Simulation summary

[r²SCAN] ordered Cs0.5K0.5CdSb(11-20) slab [P-3m1], slab thickness = 4.8 Å: calculated band-gap energy = 1.1 eV
[LDA] ordered In0.2Ga0.2Al0.6Sb [Cm]: calculated band-gap energy = 0.6 eV
[PBEsol] SnMg7(100) slab [I4/mmm], slab thickness = 4.5 Å: calculated band-gap energy = 0.0 eV
[HSE06] Zr8NbMoGa6 [I-42m]: calculated band-gap energy = 0.0 eV
[OFR2] In5Rh2Ba [Immm]: calculated band-gap energy = 0.0 eV
[HSEsol+SOC] Mg2CdY3Au2Ag [Amm2]: calculated band-gap energy = 0.0 eV
[HSE06+D3] ordered AuAl0.5Ga0.5S2 [I222]: calculated band-gap energy = 2.1 eV
[HISS] Ti3Si2Ge4 [C2]: calculated band-gap energy = 0.0 eV